Within LDA+U, Be₂Zn₃SSe₄ [#160] (remark: doubtful) is found to have a mean electron effective mass of 0.19 m_e.

Within PET-OMat-S (machine-learned potential), Ta₄GeSn₃ [#215] is found to have a formation energy of 1.43 eV/atom.

Within HSE06, K₃RbBeSb₂ [#160] is found to have a calculated band gap of 1.62 eV.

ZnHfO3 [R-3] was studied in PBEsol, where its elastic constant C33 equals 222.4 GPa, its elastic constant C44 equals 26.67 GPa, its Poisson's ratio (Hill average) equals 0.391, its longitudinal speed of sound in a polycrystal equals 5.119 km/s, its transverse speed of sound in a polycrystal equals 2.168 km/s and its elastic Debye temperature equals 323.9 K.